Compound	Symmetry	System	Theory	Result
Mg2TiAu3	P4/mmm	(110) surface, 8.9 Å film	PBEsol+DMFT	largest long-lived d-shell local moment in the paramagnetic state 1.007 μB; maximum instantaneous local moment of a d shell 1.901 μB; mass enhancement factor 1.626
Co4NiCu	R3	neutral Cu vacancy, 24-atom cell	PBEsol+DMFT	largest long-lived d-shell local moment in the paramagnetic state 1.098 μB; maximum instantaneous local moment of a d shell 1.700 μB
trigonal Ba3Fe2O9Pb	P-3m1	neutral Pb-on-Fe antisite defect (Pb_Fe), 30-site supercell	PBEsol+DMFT	largest long-lived d-shell local moment in the paramagnetic state 3.977 μB; maximum instantaneous local moment of a d shell 4.107 μB
monoclinic B8Cr3Mn2W	C2	-	PBEsol+DMFT	largest long-lived d-shell local moment in the paramagnetic state 1.188 μB; maximum instantaneous local moment of a d shell 2.203 μB; mass enhancement factor 2.326
tetragonal ordered Fe3Ge0.5Si0.5	P4/mmm	Ru dopant on a Fe site (Ru_Fe) (next to 8 Fe and 4 Ge), 1-in-24 replacement	PBEsol+DMFT	largest long-lived d-shell local moment in the paramagnetic state 1.488 μB; maximum instantaneous local moment of a d shell 2.166 μB
FePd2Zn	-	(110) surface slab, around 8 Å in thickness	PBEsol+DMFT	largest long-lived d-shell local moment in the paramagnetic state 2.892 μB; maximum instantaneous local moment of a d shell 2.970 μB
zircon-type LuVO4	I41/amd	-	PBEsol+DMFT	largest long-lived d-shell local moment in the paramagnetic state 0.023 μB; maximum instantaneous local moment of a d shell 1.476 μB
Co2NiTe6	P-31m	sheet, 1 layer	PBEsol+DMFT	largest long-lived d-shell local moment in the paramagnetic state 0.092 μB; maximum instantaneous local moment of a d shell 1.333 μB; mass enhancement factor 1.165
tetragonal AgIn2MnSe4	I-42m	-	PBEsol+DMFT	largest long-lived d-shell local moment in the paramagnetic state 4.364 μB; maximum instantaneous local moment of a d shell 4.415 μB
cubic CoFe	Pm-3m	-	PBEsol+DMFT	largest long-lived d-shell local moment in the paramagnetic state 2.308 μB; maximum instantaneous local moment of a d shell 2.614 μB
VNb4O12	P1	-	PBEsol+DMFT	largest long-lived d-shell local moment in the paramagnetic state 0.988 μB; maximum instantaneous local moment of a d shell 1.563 μB
trigonal IrPt2	P-3m1	Fe dopant on an Ir site (Fe_Ir), 1-in-9 replacement	PBEsol+DMFT	largest long-lived d-shell local moment in the paramagnetic state 2.748 μB; maximum instantaneous local moment of a d shell 2.947 μB
Ti2Ir2Co2GaAl	P-4m2	neutral Co-on-Ti antisite (site 1 of 2), 32-atom cell	PBEsol+DMFT	largest long-lived d-shell local moment in the paramagnetic state 1.404 μB; maximum instantaneous local moment of a d shell 1.782 μB
kesterite Cu2GeS4Zn	-	Ni dopant on a Cu site (Ni_Cu) (site 2 of 2), 25% Ni doping	PBEsol+DMFT	largest long-lived d-shell local moment in the paramagnetic state 0.930 μB; maximum instantaneous local moment of a d shell 1.038 μB
CrLiSe2	-	(11-20) surface slab, ~7 Å slab cut parallel to the {110} planes of the cubic parent structure	PBEsol+DMFT	largest long-lived d-shell local moment in the paramagnetic state 3.244 μB; maximum instantaneous local moment of a d shell 3.461 μB
tetragonal TaW6	I4/mmm	vanadium dopant on a W site (site 3 of 3), 1-in-30 replacement	PBEsol+DMFT	largest long-lived d-shell local moment in the paramagnetic state 0.094 μB; maximum instantaneous local moment of a d shell 1.776 μB
hexagonal AsFe3(0001) surface	P63/mmc	4.2 Å thick layer	PBEsol+DMFT	largest long-lived d-shell local moment in the paramagnetic state 2.253 μB; maximum instantaneous local moment of a d shell 2.599 μB
HfNbMn2	Fm-3m	(110) surface, 4.3 Å film	PBEsol+DMFT	largest long-lived d-shell local moment in the paramagnetic state 1.355 μB; maximum instantaneous local moment of a d shell 2.367 μB; mass enhancement factor 2.287
cubic IrMnSiZr	F-43m	-	PBEsol+DMFT	largest long-lived d-shell local moment in the paramagnetic state 0.105 μB; maximum instantaneous local moment of a d shell 1.739 μB
TaV2Fe3	P4/mmm	-	PBEsol+DMFT	largest long-lived d-shell local moment in the paramagnetic state 0.374 μB; maximum instantaneous local moment of a d shell 1.824 μB
La3PdGa3Ge2	P-62m	-	PBEsol+DMFT	largest long-lived d-shell local moment in the paramagnetic state 0.023 μB; maximum instantaneous local moment of a d shell 0.791 μB
tetragonal Ga2LaNiRh(1 0 0) surface	P4/nmm	6.4 Å thick layer	PBEsol+DMFT	largest long-lived d-shell local moment in the paramagnetic state 0.060 μB; maximum instantaneous local moment of a d shell 1.185 μB; mass enhancement factor 1.109
tetragonal Co2SiZn(1 1 0) surface	P4/mmm	3.8 Å thick layer	PBEsol+DMFT	largest long-lived d-shell local moment in the paramagnetic state 0.414 μB; maximum instantaneous local moment of a d shell 1.390 μB; mass enhancement factor 1.721
monoclinic Ca2Mn2NP2(0 1 0) surface	C2/m	7.4 Å thick layer	PBEsol+DMFT	largest long-lived d-shell local moment in the paramagnetic state 2.465 μB; maximum instantaneous local moment of a d shell 2.910 μB